Relaxed structures from a DFT study of these cases:
- a 2-atom Al cluster on TiN(111), with a full layer of NH in the places of the next N
- a single Al adatom on TiN(111), with a full layer of NH in the places of the next N
- a 3-atom Al cluster on TiN(111), with a full layer of NH in the places of the next N
- a 4-atom Al cluster on TiN(111), with a full layer of NH in the places of the next N
- a 5-atom Al cluster on TiN(111), with a full layer of NH in the places of the next N
- a 6-atom Al cluster on TiN(111), with a full layer of NH in the places of the next N

They can include metastable forms and reference structures, such as a clean host or a free molecule. Learned potentials proposed many of the starting structures, and made any amorphous part.

A slab (AlH12N48O12Ti48, net moment 0.7 μB), relaxed in r2SCAN+rVV10 with the first 48 atoms held:
121
Lattice="10.3475 0 0 -5.1737 8.9612 0 0 0 28.9" pbc="T T F"
O 1.725 0 2
O 6.898 0 2
O -0.862 1.494 2
O 4.311 1.494 2
O 1.725 2.987 2
O 6.898 2.987 2
O -0.862 4.481 2
O 4.311 4.481 2
O -3.449 5.974 2
O 1.725 5.974 2
O -0.862 7.468 2
O 4.311 7.468 2
Ti 3.449 0 2.95
Ti 8.623 0 2.95
Ti 0.862 1.494 2.95
Ti 6.036 1.494 2.95
Ti -1.725 2.987 2.95
Ti 3.449 2.987 2.95
Ti 0.862 4.481 2.95
Ti 6.036 4.481 2.95
Ti -1.725 5.974 2.95
Ti 3.449 5.974 2.95
Ti -4.312 7.468 2.95
Ti 0.862 7.468 2.95
N 0 0 4.17
N 5.174 0 4.17
N 2.587 1.494 4.17
N 7.761 1.494 4.17
N 0 2.987 4.17
N 5.174 2.987 4.17
N -2.587 4.481 4.17
N 2.587 4.481 4.17
N 0 5.974 4.17
N 5.174 5.974 4.17
N -2.587 7.468 4.17
N 2.587 7.468 4.17
Ti 1.725 0 5.389
Ti 6.898 0 5.389
Ti -0.862 1.494 5.389
Ti 4.311 1.494 5.389
Ti 1.725 2.987 5.389
Ti 6.898 2.987 5.389
Ti -0.862 4.481 5.389
Ti 4.311 4.481 5.389
Ti -3.449 5.974 5.389
Ti 1.725 5.974 5.389
Ti -0.862 7.468 5.389
Ti 4.311 7.468 5.389
N 8.621 0.004 6.612
N 0.86 1.49 6.608
N 6.035 1.5 6.606
N 3.445 2.983 6.607
N 8.619 2.991 6.606
N 0.861 4.475 6.607
N 6.034 4.484 6.608
N -1.719 5.976 6.606
N 3.447 5.971 6.612
N -4.308 7.468 6.612
N 0.866 7.468 6.608
N -1.719 8.96 6.606
Ti 5.187 0.006 7.83
Ti 2.586 1.479 7.83
Ti 7.754 1.505 7.839
Ti -0.012 2.979 7.83
Ti 5.162 2.996 7.83
Ti -2.588 4.495 7.83
Ti 2.58 4.469 7.839
Ti 0.013 5.968 7.83
Ti 5.169 5.983 7.841
Ti -2.573 7.468 7.839
Ti 2.597 7.468 7.841
Ti 5.169 8.953 7.841
N 6.898 0.007 9.047
N 9.48 1.498 9.047
N 4.306 4.477 9.047
N -3.443 5.977 9.047
N 1.724 5.968 9.047
N -3.443 8.959 9.047
N 4.312 1.494 9.051
N 1.716 2.972 9.052
N 6.89 3.002 9.051
N -0.862 4.481 9.051
N -0.845 7.468 9.051
N 4.312 7.468 9.075
Ti 8.594 0.052 10.233
Ti 0.874 1.513 10.237
Ti 6.047 4.463 10.237
Ti 3.42 5.924 10.233
Ti -4.252 7.468 10.232
Ti 0.841 7.468 10.237
Ti 3.453 0.005 10.284
Ti 6.031 1.495 10.284
Ti -1.722 2.993 10.284
Ti 3.452 2.983 10.284
Ti 0.858 4.481 10.284
Ti -1.722 5.97 10.283
N 2.576 1.484 11.359
N 7.752 1.508 11.358
N -0.002 2.973 11.359
N 5.171 3.002 11.359
N 2.579 4.467 11.358
N 7.749 4.491 11.359
N 0.014 5.98 11.359
N -2.57 7.468 11.358
N 0.014 8.957 11.359
N 5.133 6.046 11.495
N 2.669 7.468 11.495
N 5.133 8.89 11.495
H 0.32 0.554 12.217
H 5.493 5.42 12.217
H 1.947 7.466 12.217
H 2.606 1.528 12.373
H 7.769 1.478 12.372
H 0.02 3.021 12.373
H 5.194 2.953 12.373
H 7.779 4.446 12.373
H 2.596 4.496 12.372
H -0.041 5.975 12.373
H -2.605 7.467 12.372
H -0.04 8.96 12.373
Al 4.311 7.468 12.451

A slab (AlH12N48O12Ti48), relaxed in RPBE with the first 48 atoms held:
121
Lattice="10.3475 0 0 -5.1737 8.9612 0 0 0 28.9" pbc="T T F"
O 1.725 0 2
O 6.898 0 2
O -0.862 1.494 2
O 4.311 1.494 2
O 1.725 2.987 2
O 6.898 2.987 2
O -0.862 4.481 2
O 4.311 4.481 2
O -3.449 5.974 2
O 1.725 5.974 2
O -0.862 7.468 2
O 4.311 7.468 2
Ti 3.449 0 2.95
Ti 8.623 0 2.95
Ti 0.862 1.494 2.95
Ti 6.036 1.494 2.95
Ti -1.725 2.987 2.95
Ti 3.449 2.987 2.95
Ti 0.862 4.481 2.95
Ti 6.036 4.481 2.95
Ti -1.725 5.974 2.95
Ti 3.449 5.974 2.95
Ti -4.312 7.468 2.95
Ti 0.862 7.468 2.95
N 0 0 4.17
N 5.174 0 4.17
N 2.587 1.494 4.17
N 7.761 1.494 4.17
N 0 2.987 4.17
N 5.174 2.987 4.17
N -2.587 4.481 4.17
N 2.587 4.481 4.17
N 0 5.974 4.17
N 5.174 5.974 4.17
N -2.587 7.468 4.17
N 2.587 7.468 4.17
Ti 1.725 0 5.389
Ti 6.898 0 5.389
Ti -0.862 1.494 5.389
Ti 4.311 1.494 5.389
Ti 1.725 2.987 5.389
Ti 6.898 2.987 5.389
Ti -0.862 4.481 5.389
Ti 4.311 4.481 5.389
Ti -3.449 5.974 5.389
Ti 1.725 5.974 5.389
Ti -0.862 7.468 5.389
Ti 4.311 7.468 5.389
N 8.622 0.002 6.645
N 0.861 1.491 6.641
N 6.036 1.497 6.639
N 3.446 2.986 6.639
N 8.62 2.989 6.639
N 0.863 4.477 6.639
N 6.034 4.483 6.641
N -1.722 5.976 6.639
N 3.448 5.973 6.645
N -4.31 7.468 6.645
N 0.865 7.468 6.641
N -1.722 8.959 6.639
Ti 5.182 0.007 7.882
Ti 2.588 1.483 7.882
Ti 7.755 1.504 7.89
Ti -0.01 2.983 7.882
Ti 5.164 2.991 7.882
Ti -2.586 4.491 7.882
Ti 2.581 4.47 7.89
Ti 0.008 5.968 7.882
Ti 5.169 5.983 7.896
Ti -2.575 7.468 7.89
Ti 2.597 7.468 7.896
Ti 5.169 8.953 7.896
N 6.9 0.006 9.12
N 4.311 1.494 9.124
N 9.479 1.495 9.12
N 1.715 2.971 9.125
N 6.889 3.003 9.124
N -0.862 4.481 9.124
N 4.306 4.479 9.12
N -3.445 5.979 9.12
N 1.726 5.968 9.12
N -0.844 7.468 9.125
N 4.311 7.468 9.149
N -3.445 8.957 9.12
Ti 0.875 1.517 10.332
Ti 6.049 4.457 10.332
Ti 0.835 7.468 10.332
Ti 3.446 0.005 10.374
Ti 8.604 0.033 10.356
Ti 6.033 1.488 10.374
Ti -1.718 2.987 10.374
Ti 3.455 2.987 10.374
Ti 0.859 4.486 10.374
Ti 3.43 5.942 10.356
Ti -1.728 5.968 10.374
Ti -4.274 7.468 10.356
N 2.576 1.487 11.477
N 7.755 1.504 11.476
N 0 2.974 11.477
N 5.174 3 11.477
N 2.581 4.47 11.476
N 7.749 4.487 11.477
N 0.011 5.981 11.477
N -2.575 7.468 11.476
N 0.011 8.955 11.477
N 5.135 6.041 11.613
N 2.664 7.468 11.613
N 5.135 8.894 11.613
H 0.321 0.555 12.345
H 5.495 5.419 12.345
H 1.946 7.468 12.345
H 5.13 0.001 12.496
H 2.609 1.531 12.496
H 7.77 1.478 12.496
H 5.195 2.95 12.496
H 0.021 3.025 12.496
H -2.565 4.444 12.496
H 2.596 4.497 12.496
H -0.043 5.974 12.496
H -2.606 7.468 12.496
Al 4.311 7.468 12.705

A slab (AlH12N48O12Ti48), relaxed in PBEsol with the first 48 atoms held:
121
Lattice="10.3475 0 0 -5.1737 8.9612 0 0 0 28.9" pbc="T T F"
O 1.725 0 2
O 6.898 0 2
O -0.862 1.494 2
O 4.311 1.494 2
O 1.725 2.987 2
O 6.898 2.987 2
O -0.862 4.481 2
O 4.311 4.481 2
O -3.449 5.974 2
O 1.725 5.974 2
O -0.862 7.468 2
O 4.311 7.468 2
Ti 3.449 0 2.95
Ti 8.623 0 2.95
Ti 0.862 1.494 2.95
Ti 6.036 1.494 2.95
Ti -1.725 2.987 2.95
Ti 3.449 2.987 2.95
Ti 0.862 4.481 2.95
Ti 6.036 4.481 2.95
Ti -1.725 5.974 2.95
Ti 3.449 5.974 2.95
Ti -4.312 7.468 2.95
Ti 0.862 7.468 2.95
N 0 0 4.17
N 5.174 0 4.17
N 2.587 1.494 4.17
N 7.761 1.494 4.17
N 0 2.987 4.17
N 5.174 2.987 4.17
N -2.587 4.481 4.17
N 2.587 4.481 4.17
N 0 5.974 4.17
N 5.174 5.974 4.17
N -2.587 7.468 4.17
N 2.587 7.468 4.17
Ti 1.725 0 5.389
Ti 6.898 0 5.389
Ti -0.862 1.494 5.389
Ti 4.311 1.494 5.389
Ti 1.725 2.987 5.389
Ti 6.898 2.987 5.389
Ti -0.862 4.481 5.389
Ti 4.311 4.481 5.389
Ti -3.449 5.974 5.389
Ti 1.725 5.974 5.389
Ti -0.862 7.468 5.389
Ti 4.311 7.468 5.389
N 8.622 0.002 6.599
N 0.862 1.492 6.595
N 6.036 1.497 6.594
N 3.446 2.985 6.594
N 8.62 2.989 6.594
N 0.862 4.477 6.594
N 6.035 4.482 6.595
N -1.721 5.976 6.594
N 3.448 5.972 6.599
N -4.309 7.468 6.599
N 0.864 7.468 6.595
N -1.721 8.96 6.594
Ti 5.182 0.007 7.809
Ti 2.588 1.484 7.809
Ti 7.755 1.504 7.814
Ti -0.009 2.984 7.809
Ti 5.165 2.991 7.809
Ti -2.585 4.491 7.809
Ti 2.581 4.471 7.813
Ti 0.008 5.968 7.809
Ti 5.17 5.98 7.815
Ti -2.575 7.468 7.814
Ti 2.594 7.468 7.815
Ti 5.17 8.955 7.815
N 6.897 0.006 9.012
N 4.311 1.494 9.02
N 9.481 1.498 9.012
N 1.716 2.972 9.02
N 6.89 3.002 9.02
N -0.862 4.481 9.02
N 4.307 4.477 9.012
N -3.443 5.976 9.012
N 1.723 5.968 9.012
N -0.845 7.468 9.02
N 4.311 7.468 9.037
N -3.444 8.959 9.012
Ti 3.448 0.005 10.236
Ti 8.6 0.039 10.202
Ti 0.874 1.514 10.2
Ti 6.032 1.49 10.236
Ti -1.72 2.988 10.236
Ti 3.454 2.986 10.236
Ti 0.859 4.484 10.236
Ti 6.048 4.46 10.2
Ti 3.427 5.935 10.202
Ti -1.726 5.969 10.236
Ti -4.266 7.468 10.202
Ti 0.839 7.468 10.199
N 2.574 1.486 11.317
N 7.757 1.501 11.313
N 0 2.972 11.317
N 5.174 3.002 11.317
N 2.583 4.474 11.313
N 7.747 4.488 11.317
N 0.013 5.982 11.317
N -2.579 7.468 11.313
N 0.013 8.954 11.317
N 5.133 6.045 11.432
N 2.668 7.468 11.432
N 5.133 8.891 11.432
H 0.322 0.557 12.167
H 5.496 5.417 12.167
H 1.944 7.468 12.167
H 5.123 0.001 12.339
H 2.613 1.538 12.339
H 7.78 1.461 12.336
H 5.199 2.943 12.339
H 0.025 3.032 12.339
H -2.56 4.437 12.339
H 2.606 4.514 12.336
H -0.051 5.974 12.339
H -2.625 7.468 12.336
Al 4.311 7.468 12.466

A slab (Al3H12N48O12Ti48, net moment 0.8 μB), relaxed in r2SCAN+rVV10 with the first 48 atoms held:
123
Lattice="10.3475 0 0 -5.1737 8.9612 0 0 0 28.9" pbc="T T F"
O 1.725 0 2
O 6.898 0 2
O -0.862 1.494 2
O 4.311 1.494 2
O 1.725 2.987 2
O 6.898 2.987 2
O -0.862 4.481 2
O 4.311 4.481 2
O -3.449 5.974 2
O 1.725 5.974 2
O -0.862 7.468 2
O 4.311 7.468 2
Ti 3.449 0 2.95
Ti 8.623 0 2.95
Ti 0.862 1.494 2.95
Ti 6.036 1.494 2.95
Ti -1.725 2.987 2.95
Ti 3.449 2.987 2.95
Ti 0.862 4.481 2.95
Ti 6.036 4.481 2.95
Ti -1.725 5.974 2.95
Ti 3.449 5.974 2.95
Ti -4.312 7.468 2.95
Ti 0.862 7.468 2.95
N 0 0 4.17
N 5.174 0 4.17
N 2.587 1.494 4.17
N 7.761 1.494 4.17
N 0 2.987 4.17
N 5.174 2.987 4.17
N -2.587 4.481 4.17
N 2.587 4.481 4.17
N 0 5.974 4.17
N 5.174 5.974 4.17
N -2.587 7.468 4.17
N 2.587 7.468 4.17
Ti 1.725 0 5.389
Ti 6.898 0 5.389
Ti -0.862 1.494 5.389
Ti 4.311 1.494 5.389
Ti 1.725 2.987 5.389
Ti 6.898 2.987 5.389
Ti -0.862 4.481 5.389
Ti 4.311 4.481 5.389
Ti -3.449 5.974 5.389
Ti 1.725 5.974 5.389
Ti -0.862 7.468 5.389
Ti 4.311 7.468 5.389
N 3.445 0.003 6.613
N 0.858 1.487 6.615
N 6.037 1.499 6.614
N -1.72 2.985 6.613
N 3.451 2.986 6.62
N 0.861 4.482 6.619
N 6.045 4.481 6.615
N -1.721 5.978 6.614
N 3.45 5.976 6.62
N 0.858 7.476 6.615
N 6.036 7.46 6.612
N 3.442 8.957 6.613
Ti 5.16 0.025 7.846
Ti 2.573 1.491 7.847
Ti 7.766 1.493 7.846
Ti 0.005 2.974 7.847
Ti -2.559 4.481 7.846
Ti -2.59 7.472 7.846
Ti 5.163 8.942 7.837
Ti 5.183 3.001 7.852
Ti 2.587 4.481 7.863
Ti 0.007 5.989 7.852
Ti 5.182 5.955 7.854
Ti 2.566 7.465 7.854
N 4.305 7.456 9.046
N 6.884 0.015 9.056
N 4.306 1.505 9.054
N 9.478 1.477 9.054
N 1.72 2.979 9.065
N 6.913 2.993 9.058
N -0.85 4.481 9.054
N 4.325 4.48 9.063
N -3.429 5.969 9.056
N 1.717 5.985 9.063
N -0.864 7.483 9.058
N -3.46 8.946 9.054
Ti 8.628 0.016 10.249
Ti 0.821 1.422 10.238
Ti 3.482 2.975 10.206
Ti 0.835 4.502 10.206
Ti 3.454 5.983 10.212
Ti -4.3 7.48 10.249
Ti 6.051 1.477 10.257
Ti 8.602 2.986 10.255
Ti 6.089 4.484 10.27
Ti -1.746 5.979 10.257
Ti 0.838 7.516 10.27
Ti -1.715 8.942 10.255
N 5.154 0.04 11.383
N 7.761 1.493 11.375
N -2.542 4.483 11.383
N -2.587 7.468 11.375
N 5.152 8.923 11.378
N 2.544 1.563 11.492
N 0.082 2.984 11.492
N 5.119 3.096 11.525
N 5.124 5.904 11.497
N 0.121 5.981 11.525
N 2.551 7.39 11.497
N 2.574 4.458 11.58
H 2.932 0.99 12.244
H 5.437 2.447 12.247
H -0.609 3.034 12.244
H -0.6 5.932 12.247
H 5.411 6.567 12.22
H 2.981 7.97 12.22
H 0.037 0.065 12.388
H 7.766 1.488 12.392
Al 1.708 2.958 12.447
H 7.68 4.477 12.392
H -2.594 7.471 12.392
H 0.037 8.89 12.392
Al 4.295 4.536 12.564
Al 1.78 5.988 12.564
H 1.603 2.778 14.015

A slab (Al4H12N48O12Ti48), relaxed in r2SCAN+rVV10 with the first 48 atoms held:
124
Lattice="10.3475 0 0 -5.1737 8.9612 0 0 0 28.9" pbc="T T F"
O 1.725 0 2
O 6.898 0 2
O -0.862 1.494 2
O 4.311 1.494 2
O 1.725 2.987 2
O 6.898 2.987 2
O -0.862 4.481 2
O 4.311 4.481 2
O -3.449 5.974 2
O 1.725 5.974 2
O -0.862 7.468 2
O 4.311 7.468 2
Ti 3.449 0 2.95
Ti 8.623 0 2.95
Ti 0.862 1.494 2.95
Ti 6.036 1.494 2.95
Ti -1.725 2.987 2.95
Ti 3.449 2.987 2.95
Ti 0.862 4.481 2.95
Ti 6.036 4.481 2.95
Ti -1.725 5.974 2.95
Ti 3.449 5.974 2.95
Ti -4.312 7.468 2.95
Ti 0.862 7.468 2.95
N 0 0 4.17
N 5.174 0 4.17
N 2.587 1.494 4.17
N 7.761 1.494 4.17
N 0 2.987 4.17
N 5.174 2.987 4.17
N -2.587 4.481 4.17
N 2.587 4.481 4.17
N 0 5.974 4.17
N 5.174 5.974 4.17
N -2.587 7.468 4.17
N 2.587 7.468 4.17
Ti 1.725 0 5.389
Ti 6.898 0 5.389
Ti -0.862 1.494 5.389
Ti 4.311 1.494 5.389
Ti 1.725 2.987 5.389
Ti 6.898 2.987 5.389
Ti -0.862 4.481 5.389
Ti 4.311 4.481 5.389
Ti -3.449 5.974 5.389
Ti 1.725 5.974 5.389
Ti -0.862 7.468 5.389
Ti 4.311 7.468 5.389
N 8.624 0.008 6.616
N 0.86 1.491 6.617
N 6.035 1.493 6.618
N -1.72 2.991 6.614
N 3.443 2.982 6.618
N 0.866 4.482 6.615
N 6.038 4.477 6.619
N -1.72 5.973 6.615
N 3.446 5.979 6.62
N -4.311 7.467 6.622
N 0.867 7.473 6.615
N -1.726 8.952 6.618
Ti 7.763 1.515 7.849
Ti 0.008 2.991 7.848
Ti -2.577 4.483 7.847
Ti 2.591 4.483 7.848
Ti 0.009 5.985 7.837
Ti 5.164 0 7.853
Ti 2.581 1.464 7.853
Ti 5.157 2.976 7.859
Ti 5.169 5.973 7.859
Ti -2.585 7.443 7.861
Ti 2.594 7.495 7.86
Ti 5.166 8.959 7.855
N 4.309 4.475 9.04
N 6.892 0.011 9.052
N -0.863 1.494 9.064
N 4.299 1.48 9.072
N 1.726 2.974 9.053
N 6.891 2.987 9.052
N -0.844 4.483 9.056
N -3.444 5.976 9.066
N 1.727 5.985 9.051
N -0.851 7.475 9.059
N 4.305 7.475 9.067
N -3.459 8.948 9.055
Ti 0.841 1.51 10.225
Ti 6.074 1.456 10.233
Ti 3.407 2.989 10.209
Ti 6.036 4.479 10.161
Ti -1.645 5.978 10.243
Ti 3.446 5.961 10.219
Ti 0.859 7.447 10.223
Ti -4.321 7.503 10.226
Ti -1.746 8.947 10.248
Ti 8.59 0.033 10.279
Ti 8.633 2.962 10.253
Ti 0.837 4.481 10.253
N 7.738 1.534 11.395
N 0.013 2.98 11.389
N 0.041 5.987 11.397
N 5.104 0.12 11.548
N 2.657 1.505 11.51
N 2.688 4.476 11.512
N 7.72 4.541 11.499
N -2.631 7.396 11.512
N 2.659 7.446 11.501
N 5.097 8.852 11.55
N 5.138 3.034 11.608
N 5.194 5.939 11.6
H 6.043 2.977 12.083
H 1.961 1.71 12.228
H -2.225 3.972 12.248
H 1.94 4.495 12.21
H 1.979 7.232 12.232
H 0.222 0.511 12.302
H -2.344 7.988 12.296
H 0.256 8.457 12.287
H 7.787 1.401 12.404
H -0.046 3.002 12.405
Al -3.42 5.962 12.45
H -0.073 5.95 12.408
Al 4.255 1.548 12.597
Al 4.239 4.518 12.626
Al 4.258 7.396 12.576
H -3.231 5.926 14.019

A slab (Al4H12N48O12Ti48, net moment 0.8 μB), relaxed in r2SCAN+rVV10 with the first 48 atoms held:
124
Lattice="10.3475 0 0 -5.1737 8.9612 0 0 0 28.9" pbc="T T F"
O 1.725 0 2
O 6.898 0 2
O -0.862 1.494 2
O 4.311 1.494 2
O 1.725 2.987 2
O 6.898 2.987 2
O -0.862 4.481 2
O 4.311 4.481 2
O -3.449 5.974 2
O 1.725 5.974 2
O -0.862 7.468 2
O 4.311 7.468 2
Ti 3.449 0 2.95
Ti 8.623 0 2.95
Ti 0.862 1.494 2.95
Ti 6.036 1.494 2.95
Ti -1.725 2.987 2.95
Ti 3.449 2.987 2.95
Ti 0.862 4.481 2.95
Ti 6.036 4.481 2.95
Ti -1.725 5.974 2.95
Ti 3.449 5.974 2.95
Ti -4.312 7.468 2.95
Ti 0.862 7.468 2.95
N 0 0 4.17
N 5.174 0 4.17
N 2.587 1.494 4.17
N 7.761 1.494 4.17
N 0 2.987 4.17
N 5.174 2.987 4.17
N -2.587 4.481 4.17
N 2.587 4.481 4.17
N 0 5.974 4.17
N 5.174 5.974 4.17
N -2.587 7.468 4.17
N 2.587 7.468 4.17
Ti 1.725 0 5.389
Ti 6.898 0 5.389
Ti -0.862 1.494 5.389
Ti 4.311 1.494 5.389
Ti 1.725 2.987 5.389
Ti 6.898 2.987 5.389
Ti -0.862 4.481 5.389
Ti 4.311 4.481 5.389
Ti -3.449 5.974 5.389
Ti 1.725 5.974 5.389
Ti -0.862 7.468 5.389
Ti 4.311 7.468 5.389
N 3.443 0 6.613
N 8.616 0 6.613
N 0.857 1.485 6.615
N 6.038 1.5 6.614
N -1.72 2.983 6.614
N 3.451 2.984 6.62
N 0.859 4.481 6.62
N 6.046 4.481 6.615
N -1.719 5.978 6.614
N 3.451 5.978 6.62
N 0.857 7.477 6.615
N 6.038 7.462 6.614
Ti 5.158 0.026 7.848
Ti -2.561 4.481 7.849
Ti 5.158 8.936 7.849
Ti 2.57 1.494 7.852
Ti 7.76 1.497 7.858
Ti 0.011 2.972 7.855
Ti 5.183 3.002 7.853
Ti 2.586 4.481 7.851
Ti 0.011 5.99 7.855
Ti 5.183 5.959 7.853
Ti -2.587 7.465 7.858
Ti 2.57 7.467 7.852
N 4.308 1.499 9.05
N 4.308 7.462 9.05
N 6.885 0.013 9.059
N 9.481 1.477 9.059
N 1.716 2.974 9.061
N 6.914 2.991 9.061
N -0.848 4.481 9.053
N 4.325 4.481 9.062
N -3.433 5.97 9.061
N 1.716 5.988 9.061
N -0.866 7.484 9.059
N -3.463 8.949 9.059
Ti 3.452 2.954 10.176
Ti 0.843 4.481 10.2
Ti 3.453 6.008 10.176
Ti 8.627 0.023 10.255
Ti 0.82 1.422 10.26
Ti 6.05 1.48 10.259
Ti 8.606 2.98 10.255
Ti 6.13 4.481 10.253
Ti -1.742 5.981 10.255
Ti -4.297 7.482 10.259
Ti 0.82 7.539 10.26
Ti -1.721 8.938 10.255
N 5.146 0.044 11.391
N 7.761 1.494 11.381
N -2.533 4.481 11.39
N -2.587 7.468 11.381
N 5.147 8.917 11.391
N 2.535 1.58 11.521
N 0.099 2.988 11.527
N 5.118 3.072 11.542
N 2.591 4.481 11.52
N 5.119 5.89 11.542
N 0.099 5.973 11.527
N 2.535 7.381 11.521
H 2.983 0.997 12.23
H 5.403 2.385 12.243
H -0.63 3.084 12.237
H -0.63 5.878 12.237
H 5.404 6.576 12.244
H 2.98 7.967 12.23
H 0.034 0.063 12.401
H 7.763 1.492 12.398
Al 4.27 4.481 12.405
H 7.699 4.481 12.4
H -2.585 7.47 12.398
H 0.034 8.898 12.401
Al 1.724 2.989 12.498
Al 1.724 5.973 12.498
H 4.035 4.481 14.067
Al 2.253 4.481 14.616

A slab (Al4H12N48O12Ti48), relaxed in r2SCAN+rVV10 with the first 48 atoms held:
124
Lattice="10.3475 0 0 -5.1737 8.9612 0 0 0 28.9" pbc="T T F"
O 1.725 0 2
O 6.898 0 2
O -0.862 1.494 2
O 4.311 1.494 2
O 1.725 2.987 2
O 6.898 2.987 2
O -0.862 4.481 2
O 4.311 4.481 2
O -3.449 5.974 2
O 1.725 5.974 2
O -0.862 7.468 2
O 4.311 7.468 2
Ti 3.449 0 2.95
Ti 8.623 0 2.95
Ti 0.862 1.494 2.95
Ti 6.036 1.494 2.95
Ti -1.725 2.987 2.95
Ti 3.449 2.987 2.95
Ti 0.862 4.481 2.95
Ti 6.036 4.481 2.95
Ti -1.725 5.974 2.95
Ti 3.449 5.974 2.95
Ti -4.312 7.468 2.95
Ti 0.862 7.468 2.95
N 0 0 4.17
N 5.174 0 4.17
N 2.587 1.494 4.17
N 7.761 1.494 4.17
N 0 2.987 4.17
N 5.174 2.987 4.17
N -2.587 4.481 4.17
N 2.587 4.481 4.17
N 0 5.974 4.17
N 5.174 5.974 4.17
N -2.587 7.468 4.17
N 2.587 7.468 4.17
Ti 1.725 0 5.389
Ti 6.898 0 5.389
Ti -0.862 1.494 5.389
Ti 4.311 1.494 5.389
Ti 1.725 2.987 5.389
Ti 6.898 2.987 5.389
Ti -0.862 4.481 5.389
Ti 4.311 4.481 5.389
Ti -3.449 5.974 5.389
Ti 1.725 5.974 5.389
Ti -0.862 7.468 5.389
Ti 4.311 7.468 5.389
N 0.854 1.491 6.619
N 6.04 1.492 6.614
N -1.724 2.99 6.618
N 3.455 2.981 6.619
N 0.865 4.489 6.619
N 6.045 4.479 6.621
N -1.729 5.983 6.621
N 3.451 5.971 6.618
N 0.861 7.472 6.615
N 6.03 7.46 6.622
N -1.728 8.96 6.618
N 3.446 8.957 6.615
Ti 5.173 0.013 7.845
Ti 7.772 1.487 7.844
Ti 2.576 7.46 7.845
Ti 2.569 1.484 7.854
Ti 0.001 3.008 7.854
Ti 5.196 2.99 7.854
Ti -2.559 4.494 7.862
Ti 2.604 4.469 7.855
Ti 5.172 5.943 7.863
Ti -0.015 5.991 7.853
Ti -2.613 7.485 7.863
Ti 5.166 8.94 7.854
N 1.724 2.986 9.047
N 6.898 0 9.057
N -0.852 1.503 9.056
N 4.298 1.497 9.056
N 6.907 2.993 9.054
N -0.873 4.497 9.072
N 4.33 4.481 9.072
N -3.449 5.974 9.064
N 1.727 5.96 9.056
N -0.872 7.473 9.054
N 4.312 7.457 9.055
N -3.459 8.944 9.073
Ti 8.587 0.007 10.243
Ti 0.851 1.475 10.173
Ti 6.048 1.459 10.243
Ti 3.47 2.986 10.173
Ti 8.563 2.976 10.244
Ti 0.852 4.498 10.173
Ti 3.469 6.031 10.244
Ti 0.886 7.495 10.243
Ti -1.685 8.916 10.244
Ti 6.051 4.481 10.256
Ti -1.732 5.988 10.256
Ti 6.028 7.454 10.257
N 5.168 0.01 11.39
N 7.772 1.493 11.39
N 2.58 7.457 11.39
N 0.077 0.017 11.507
N 5.12 3.045 11.507
N -0.024 5.899 11.507
N 2.556 1.551 11.617
N 0.065 2.986 11.616
N 2.553 4.424 11.616
N -2.449 4.477 11.568
N 5.101 5.856 11.568
N -2.653 7.589 11.568
H 3.459 1.474 12.097
H -0.452 2.242 12.096
H 2.167 5.245 12.096
H 5.505 2.421 12.221
H 0.324 6.544 12.22
H 4.518 8.956 12.221
H 7.197 4.444 12.311
H 5.424 6.48 12.312
H -2.274 6.998 12.311
H 7.692 1.489 12.405
H 2.612 7.53 12.405
H 0.041 8.905 12.405
Al 1.661 0.057 12.616
Al 4.294 4.396 12.617
Al -0.781 4.508 12.616
Al 1.724 2.987 12.73
